First-principles data

With r2SCAN, we obtain for interstitial N at the perfect basal screw dislocation in Ga1 N1 (P63mc) (Burgers vector 1/3⟨11-20⟩, line along ⟨11-20⟩, core structure: shuffle set, in the middle of a six-membered ring, one defect per 12.7 Å of line) (remark: this method missed its lab check in Si) a binding energy to the dislocation (positive if they attract, Fermi level at mid-gap, charge 0 at the core and +1 in the bulk) of 2.63 eV, a binding energy to the dislocation (positive if they attract, charge +1) of 2.10 eV, a binding energy to the dislocation (positive if they attract, charge 0) of 2.93 eV and a binding energy to the dislocation (positive if they attract, charge -1) of 3.71 eV.
With r2SCAN+rVV10, we obtain for the band of the bend of OH bonded to Si (mixed with the Si-O stretch of OH bonded to Si; motion of the slab's own bonds; the higher in wavenumber of 2 such; 2 modes per cell) at the reacting site before the step O-SiMe3* + Sn(NMe2)4 → O-Sn(NMe2)3* + SiMe3(NMe2) (earlier: SiMe3(NMe2) binds at O-H and loses NMe2 as HNMe2) on OH-terminated α-cristobalite SiO2(101) with 4.9 single Si-OH groups per nm² (1.6 nm² supercell) (remark: not checked against measurements) an infrared intensity (per cell, field normal to the surface) of 32 km/mol.
Calculations on layer of B adatoms on the (100) surface of Ir (1.19 nm² surface supercell) with r2SCAN+rVV10//rev-vdW-DF2 (remark: lies above a mixture of thinner and denser layers in rev-vdW-DF2) yield a mean formation energy per adsorbate (10.1 per nm², against BH3(g) and H2(g)) of -2.16 eV.
With r2SCAN ΔSCF on r2SCAN+rVV10 geometries, we obtain for a surface Ni atom (bonded to 5 Si, and to I and Ti of the adsorbate; level with the adsorbate-free surface's top heavy atom) beside intact adsorbed TiI4 on bare Pnma-NiSi(010) (shortest cell edge along b) (adsorbate coverage of 0.89 per nm²) (remark: its lab check passed, but had no case like this; the thin slab distorts; the surface is metastable, as it has a lower form; partly dissociated, with a bond stretched by over 18%; at best metastable, as a reacted form is lower) a core-level Ni 2p3/2 binding-energy shift (relative to the substrate's own line) of -1.03 eV, an initial-state part of the Ni 2p3/2 shift (relative to the substrate's own line) of -0.83 eV and a final-state (screening) part of the Ni 2p3/2 shift (relative to the substrate's own line) of -0.20 eV.
With LDA, we obtain for zinc blende AlN with Mg on 25% of the cation sites and V on 12.5% of the cation sites (stress-free, one quasi-random Al30Mg12V6N48 cell) (remark: not checked against measurements) a lattice constant a of 4.427 Å.
With optB86b-vdW on r2SCAN geometries, we obtain for migration of the Sb interstitial in Ni1 Si2 (Fm-3m) (remark: not checked against measurements) a migration barrier (in all three dimensions) of 1.47 eV and a solution energy at the highest saddle (against bulk Sb) of 6.88 eV.
With HISS, we obtain for a Ge vacancy defect near the (001) Ge/GeO2 interface (5.1 Å on the Ge side of interface 1, site bonded to 4 Ge atoms) (remark: one site in one model; not converged with the cell's size; the same calculation in HSE06 missed its lab check) a transition level above valence band of Ge (0/-1) of 0.38 eV and a transition level above valence band of Ge (-1/-2) of 0.47 eV.
Calculations on RuO4 adsorbed on bare In0.5Ga0.5As(110) (coverage 0.69 per nm², intact) with r2SCAN+rVV10 (remark: the alloy is an ordered stand-in; a bond of the surface opens) yield a shortest bond from adsorbate Ru to surface As of 2.43 Å, a shortest bond from adsorbate O to surface In of 2.14 Å, a shortest bond from adsorbate O to surface Ga of 1.96 Å, a shortest bond from adsorbate O to surface As of 1.90 Å and a largest change in Ru-O bond length on adsorption of 0.260 Å.
With DD-PBE0 on HSE06 geometries, we obtain for F_i-Li_Zn in Ga1 In1 O4 Zn1 (P2/m) (Ga and Zn ordered in rows, charge +1, spin 3/2, about C1 symmetry, nucleus: O with 2 Ga at 1.83 to 2.05 Å and 1 Zn at 2.21 Å, with the most spin) an isotropic ¹⁷O hyperfine coupling a of -15.8 MHz, an axial ¹⁷O hyperfine coupling b (A∥ = a + 2b) of -34.2 MHz, a quadrupole coupling eQVzz/h of ¹⁷O of -10.0 MHz and a net spin on the atom (in its Voronoi cell) of 0.647 electrons.
Calculations on the reaction Ge-O + CH3OH → Ge-OCH3 + H-O of one molecule with one Ge-O bond in a-GeO2 (local geometry of one site selected for a low transition state: Ge–O 1.77 Å, Ge–O–Ge 124°, 4 O nearest neighbours at the attacked Ge, 2 Ge at the leaving O) with PBE0-D3(BJ) on r2SCAN+rVV10 geometries (remark: barely checked against measurements; a learned potential made the glass; other bonds change too; probably about 0.2 eV too low, to judge by coupled cluster on molecules; includes the molecule's move from another atom, where it may react more easily) yield an activation barrier (from the molecule's lowest state beside the bond) of 0.80 eV.
Calculations on the band of the Si-N stretch of NH2 bonded to Si (mixed with the motion of the slab's own bonds; the higher in wavenumber of 2 such; 2 modes per cell) at the reacting site after the step Ru(chd)(CO)3 → Ru(chd)(CO)2* + CO (chd = 1,3-cyclohexadiene) on β-Si3N4(0001) with 6.0 NH2 and 6.0 NH per nm² (1.5 nm² cell) with rev-vdW-DF2 (remark: the product may have lower forms) yield a mean length of the stretching bonds of 1.724 Å.
With r2SCAN-D4/SMD//B3LYP-D4 with 12 explicit outer waters, we obtain for the acid dissociation [Sr(C6H5O7)(H2O)5]⁻ ⇌ [Sr(C6H5O7)(OH)(H2O)4]²⁻ + H⁺ in aqueous solution (ligand, in any protonation state: citrate) (remark: the same calculation in ωB97M-V/SMD missed its lab check; the method's mean absolute error on like measurements is 2.6 log units) a pKa at 25 °C of 13.4.